Ge4STe3 (Cm), neutral O interstitial, 32-atom cell, from the pure elements | r2SCAN+rVV10 | E_form -0.72 eV
LuCo3B2 (P6/mmm, No. 191), neutral interstitial hydrogen (H_i), 36-atom supercell, elemental reference states | optB88-vdW (remark: doubtful: it includes the strain energy of another functional's geometry) | E_form 0.19 eV
Sc3Ga2Al3P8 (Cmm2), neutral Ga-on-P antisite (next to 2 Al, 1 Ga and 1 Sc), 32-atom cell, from the pure elements | SevenNet-l3i5 (machine-learned potential) | E_form 2.03 eV
NbPt6In (P4/mmm, No. 123), neutral vacancy on the indium sublattice (VIn), 32-atom supercell, elemental reference states | SevenNet-l3i5 (machine-learned potential) | E_form 2.08 eV
ordered WSe1.5Te0.5 (Pmm2, No. 25), neutral interstitial selenium (Se_i), 24-atom supercell, elemental reference states | MACE-MPA-0 (machine-learned potential) (remark: doubtful: it includes the strain energy of another functional's geometry) | E_form 3.09 eV
Ca2TiO4 (Fddd, No. 70), neutral interstitial calcium (Ca_i), 28-atom supercell, elemental reference states | MACE-MPA-0 (machine-learned potential) | E_form 2.02 eV
ordered Mg0.125Cd0.125Zn0.75S (P-42m, No. 111), neutral vacancy on the zinc sublattice (VZn) (site 3 of 3), 32-atom supercell, elemental reference states | DFT (PBEsol) | E_form 4.12 eV
LiBaOH (P4/nmm, No. 129), neutral vacancy on the hydrogen sublattice (VH), 32-atom supercell, elemental reference states | MACE-MPA-0 (machine-learned potential) | E_form 1.16 eV
Sc4PtIn3 (P4/mmm, No. 123), neutral indium-on-platinum antisite defect (InPt), 32-atom supercell, elemental reference states | hybrid DFT (HSE06) (remark: doubtful: it includes the strain energy of another functional's geometry) | E_form 2.32 eV
Ba5In2Sn (Fmmm, No. 69), neutral indium-on-tin antisite defect (InSn), 32-atom supercell, elemental reference states | hybrid DFT (HSE06) (remark: doubtful: it includes the strain energy of another functional's geometry) | E_form 0.89 eV
Ag9Cu3Sn4 (Pm), neutral Ag vacancy (site 2 of 9), 32-atom cell, from the pure elements | PET-OMat-S (machine-learned potential) | E_form 0.30 eV
ScPtAu (I4mm, No. 107), neutral vacancy on the gold sublattice (VAu), 27-atom supercell, elemental reference states | LAK (remark: doubtful: it includes the strain energy of another functional's geometry) | E_form 0.94 eV
Al6P2As3Sb (Pmm2, No. 25), neutral interstitial fluorine (F_i), 24-atom supercell, elemental reference states | DFT (PBEsol) | E_form -2.88 eV
Cd7SnS2Se6 (P1, No. 1), neutral vacancy on the cadmium sublattice (VCd) (site 5 of 7), 32-atom supercell, elemental reference states | r2SCAN+D3(BJ)-ATM (remark: doubtful: it includes the strain energy of another functional's geometry) | E_form 1.58 eV
MgPd5Ga2 (I4/mmm), neutral Pd vacancy (next to 4 Ga, 2 Mg and 6 Pd), 32-atom cell, from the pure elements | r2SCAN+SOC | E_form 1.49 eV
Sr2CdO3 (Immm, No. 71), neutral interstitial fluorine (F_i), 30-atom supercell, elemental reference states | DFT (PBEsol) | E_form -0.87 eV